Simulation summary

diamond cubic Si (Fd-3m), Ag on Si's site, charge 0, spin 1/2, about Cs symmetry, nucleus: Si with 4 Si at 2.34 to 2.36 Å, 6.73 Å from the atom with the most spin, mean of 3 alike / HSE06 (remark: not the lowest state that a search found; not HSE06's ground state; may be spin-contaminated; sensitive to the k-mesh) / spin density integrated over the atom's Voronoi cell -0.028 electrons / s-orbital spin population in the atom's PAW sphere -0.002 electrons / atomic p spin population ρp (PAW sphere) -0.011 electrons / d-orbital spin population in the atom's PAW sphere -0.001 electrons
monoclinic hafnium(IV) oxide (#14), Co in an interstitial position, charge +2, spin 1/2, about Ci symmetry, nucleus: Co with 4 O at 1.87 to 1.89 Å and 2 Hf at 2.53 Å, part of the defect and with the most spin / HSE06 / spin density integrated over the atom's Voronoi cell 1.006 electrons / s-orbital spin population in the atom's PAW sphere 0.027 electrons / atomic p spin population ρp (PAW sphere) 0.009 electrons / d-orbital spin population in the atom's PAW sphere 0.955 electrons
4H-carborundum, N in an interstitial position next to P replacing Si, 4H polytype, charge +1, spin 1/2, on the quasi-cubic site of Si, about C1 symmetry, nucleus: P with 4 C at 1.73 to 1.82 Å, part of the defect, 1.73 Å from the atom with the most spin / DD-PBE0 on HSE06 geometries / spin density integrated over the atom's Voronoi cell 0.015 electrons